{"formula": "1.4×10²¹ cm⁻³ Zn-doped InAlP2 (P-4m2 host, In-site dopant fraction 12.5%)", "case": "chemically ordered alloy, periodic neutral impurities, r2SCAN lattice of the undoped host, spin-orbit coupling neglected", "xc": "TASK on r2SCAN geometries", "remark": "the same calculation in HSE06 missed its lab check", "optical effective mass of the holes [m_e]": 0.680, "unscreened plasma energy [eV]": 1.66}
{"formula": "Mg-substituted InAlP2 (P-4m2, 6.25% of In atoms replaced, dopant density 6.8×10²⁰ cm⁻³)", "case": "chemically ordered alloy, periodic neutral impurities, r2SCAN lattice of the undoped host, spin-orbit coupling neglected", "xc": "r²SCAN", "remark": "the same calculation in HSE06 missed its lab check", "optical effective mass of the holes [m_e]": 0.695, "unscreened plasma energy [eV]": 1.16}
{"formula": "Be-substituted Si3Ge (P-4m2, 6.25% of Ge atoms replaced, dopant density 7.5×10²⁰ cm⁻³)", "case": "chemically ordered alloy, periodic neutral impurities, r2SCAN lattice of the undoped host, spin-orbit coupling neglected", "xc": "TASK on r2SCAN geometries", "remark": "the same calculation in HSE06 missed its lab check", "optical effective mass of the holes [m_e]": 0.350, "unscreened plasma energy [eV]": 2.44}
{"formula": "AlAs (F-43m) with a substitutional carbon concentration of 1.4×10²¹ cm⁻³ (6.25% of the arsenic sublattice)", "case": "neutral dopants arranged periodically, fixed undoped r2SCAN cell, without spin-orbit interaction", "xc": "TASK on r2SCAN geometries", "remark": "the same calculation in HSE06 missed its lab check", "optical effective mass of the holes [m_e]": 0.577, "unscreened plasma energy [eV]": 1.81}